Computed values

Formula, Symmetry, System, Theory, Remark, Defect formation energy [eV]
PbSnS2, #2, "neutral vacancy on the Pb sublattice, 32-atom cell, chemical potentials of the pure elements", PET-OMat-S (machine-learned potential), -, 1.10
montroydite (mercuric oxide), -, "neutral vacancy on the O sublattice, 32-atom host supercell, Hg-rich regime", PET-MAD-S 1.6 (machine-learned potential), doubtful: it includes the strain energy of another functional's geometry, 0.48